First-principles data

Compound & Space group & Method & Mean distance from K to its 10 nearest neighbours [Å] \\
\hline
KAuCl4 & C2/c & HSE & 3.508 \\